Compound; Space group; Case; Method; Remark; Result
bare Ru(0001); -; "band of the antisymmetric deformation of CH3 bonded to N (the lower in wavenumber of 2 such; 2 modes per cell) at the reacting site after the step Ti(NMe2)4 → Ti(NMe2)3* + NMe2*, 1.0 nm² cell"; r2SCAN+rVV10; "such values missed their lab check in r2SCAN+rVV10; the product may have lower forms"; "harmonic freq. (intensity-weighted avg.) 1379 cm^-1; ω_harm (D in place of H) 991 cm^-1"
ZrB2; P6/mmm; one added atom of iron, occupying a B site after displacing its B atom; PBEsol on r2SCAN geometries; -; Fe magnetic moment 0 μB
Si at the Σ9 (221)[1-10] symmetric tilt grain boundary in bcc W; -; W-site substitution, solute areal density 1.11 nm⁻²; r2SCAN + Landauer transport; "this method missed its lab check on pure metals' clean boundaries; may not be converged"; "impurity-induced excess boundary resistance (resistance × area) 0.14 fΩ m²; specific resistance 1.98 fΩ m²; average electron reflection coefficient 62.2 %; Landauer conductance per unit area 0.3145 ×10¹⁵ S/m²"
gaseous Et2S; -; name: diethyl sulfide; binary-encounter-Bethe (BEB) theory on G0W0 levels//ωB97X-D3(BJ); not checked against measurements; "Maxwellian electron-impact ionization rate coefficient at Te = 2 eV 5.3e-16 m³/s; Maxwellian electron-impact ionization rate coefficient at Te = 3 eV 3.8e-15 m³/s; Maxwellian electron-impact ionization rate coefficient at Te = 5 eV 2.3e-14 m³/s; Maxwellian electron-impact ionization rate coefficient at Te = 10 eV 1.2e-13 m³/s"